First-principles data

| compound | case | functional | remark | transition level above valence band of monoclinic HfO2 (+1/0) [eV] | transition level above valence band of monoclinic HfO2 (0/-1) [eV] |
|---|---|---|---|---|---|
| Y on Hf's site near the interface of monoclinic HfO2(001) on amorphous SiO2 | distance from interface 2 into m-HfO2: 0.9 Å, site bonded to 7 oxygen atoms | TASK | one site in one model; a metastable level in HSE06; the same calculation in HSE06 missed its lab check | 0.60 | 0.79 |